Simulation summary

Task: estimate the r2SCAN-D4//ωB97X-D3(BJ) result for the abstraction ReCl5(g) + CH3(g) → ReCl4(g) + CH3Cl(g) (remark: the same calculation in ωB97M-V missed its lab check on activation energies; strong spin-orbit coupling is left out).
Answer: H(TS) − H(separated reactants) at 298 K on the quartet path -7.4 kJ/mol

Q: What does r2SCAN-D4//ωB97X-D3(BJ) give for the reaction of SiBr3OCH3 with CH3OH to form SiBr2(OCH3)2 and HBr in the gas phase (remark: the same calculation in ωB97M-V missed its lab check on activation energies)?
A: The enthalpy of activation at 298 K (singlet pathway, from separated reactants) is 44.5 kJ/mol.

Q: What does PBE0-D3(BJ)//ωB97X-D3(BJ) give for the gas-phase protolysis TaH3Cp2 + CH3SH → TaH2(CH3S)Cp2 + H2 (remark: the same calculation in ωB97M-V missed its lab check on activation energies)?
A: The enthalpy of activation at 298 K (singlet pathway, from separated reactants) is 111.7 kJ/mol.

Task: estimate the PBE0-D3(BJ)//ωB97X-D3(BJ) result for the gas-phase abstraction step Cu(iPr-AMD) + O → Cu(CH3CH(CH2)NC(CH3)NCH(CH3)CH3) + OH (iPr-amd: N,N'-diisopropylacetamidinate) (remark: the same calculation in ωB97M-V missed its lab check on activation energies; the saddle lies below the separated products).
Answer: ΔH‡(298 K) relative to separated reactants on the triplet surface -214.3 kJ/mol

Q: What does r2SCAN-D4//ωB97X-D3(BJ) give for the formation of PtHBrCl2(CO) from PtCl2(CO) and HBr by gas-phase oxidative addition (remark: the same calculation in ωB97M-V missed its lab check on activation energies)?
A: The enthalpy of activation at 298 K (singlet pathway, from separated reactants) is -23.2 kJ/mol.

Q: What does CCSD(T)//ωB97X-D3(BJ) give for RuHF4 + SiH4 → RuH2F3 + SiH3F (gas-phase ligand exchange) (remark: not checked against measurements; its basis overbinds saddles with such heavy atoms, so the barrier is probably too low)?
A: The H(TS) − H(separated reactants) at 298 K on the quartet path is 47.5 kJ/mol.

Q: What does PBE0-D3(BJ)//ωB97X-D3(BJ) give for the gas-phase protolysis BBr(NH2)2 + NH3 → B(NH2)3 + HBr (remark: the same calculation in ωB97M-V missed its lab check on activation energies)?
A: The enthalpy of activation at 298 K (singlet pathway, from separated reactants) is 10.7 kJ/mol.

Q: What does ωB97M-V//ωB97X-D3(BJ) give for the gas-phase protolysis InCp + CH3SH → In(CH3S) + CpH (remark: this method missed its lab check on activation energies)?
A: The enthalpy of activation at 298 K (singlet pathway, from separated reactants) is 69.2 kJ/mol.

Q: What does r2SCAN-D4//ωB97X-D3(BJ) give for the reaction of Si(CH3)2(OCH3)2 with CH3OH to form Si(CH3)(OCH3)3 and CH4 in the gas phase (remark: the same calculation in ωB97M-V missed its lab check on activation energies)?
A: The enthalpy of activation at 298 K (singlet pathway, from separated reactants) is 148.2 kJ/mol.

Q: What does ωB97M-V//ωB97X-D3(BJ) give for the reaction of ZrCl2I2 with HI to form ZrClI3 and HCl in the gas phase (remark: this method missed its lab check on activation energies)?
A: The enthalpy of activation at 298 K (singlet pathway, from separated reactants) is 41.3 kJ/mol.

Q: What does r2SCAN-D4//ωB97X-D3(BJ) give for the formation of RhHClF(CO) from RhCl(CO) and HF by gas-phase oxidative addition (remark: the same calculation in ωB97M-V missed its lab check on activation energies)?
A: The enthalpy of activation at 298 K (singlet pathway, from separated reactants) is 2.3 kJ/mol.

Task: estimate the CCSD(T)//ωB97X-D3(BJ) result for vapor-phase HF addition to WO2Cl2 producing WO(OH)Cl2F (remark: not checked against measurements; part of the path wasn't followed, so the barrier may be higher; its basis overbinds saddles with such heavy atoms, so the barrier is probably too low).
Answer: enthalpy of activation at 298 K (singlet pathway, from separated reactants) 37.2 kJ/mol

Q: What does ωB97M-V//ωB97X-D3(BJ) give for the gas-phase ligand substitution of Pt(CH3)2(CO)2 with SiH3N(CH3)2, giving Pt(N(CH3)2)(CH3)(CO)2 and releasing SiH3CH3 (remark: not checked against measurements)?
A: The enthalpy of activation at 298 K (singlet pathway, from separated reactants) is 180.8 kJ/mol.

Q: What does PW6B95-D3(BJ)//ωB97X-D3(BJ) give for the gas-phase protolysis TaH(NH2)2Cp2 + NH3 → Ta(NH2)3Cp2 + H2 (remark: the same calculation in ωB97M-V missed its lab check on activation energies)?
A: The enthalpy of activation at 298 K (singlet pathway, from separated reactants) is 97.1 kJ/mol.

Q: What does ωB97M-V//ωB97X-D3(BJ) give for the reaction of IrCl3 with HCOOH to form Ir(HCOO)Cl2 and HCl in the gas phase (remark: this method missed its lab check on activation energies; strong spin-orbit coupling is left out)?
A: The ΔH‡(298 K) relative to separated reactants on the triplet surface is -19.3 kJ/mol.

Q: What does PBE0-D3(BJ)//ωB97X-D3(BJ) give for the reaction of Ta(CH3O)2Br3 with CH3OH to form Ta(CH3O)3Br2 and HBr in the gas phase (remark: the same calculation in ωB97M-V missed its lab check on activation energies; the saddle lies below the separated products)?
A: The enthalpy of activation at 298 K (singlet pathway, from separated reactants) is -4.0 kJ/mol.